Calculated properties

r2SCAN+rVV10 gives monoclinic Hf0.25Zr0.75O2, space group P21/c, with Si substituted on 3.12% of the cation sublattice (stress-free, Zr24Hf7SiO64 SQS supercell, one configuration) a mean Bader net atomic charge on silicon of 3.29 e, a mean Bader net atomic charge on zirconium of 2.68 e, a mean Bader net atomic charge on hafnium of 2.73 e and a mean Bader net atomic charge on oxygen of -1.36 e.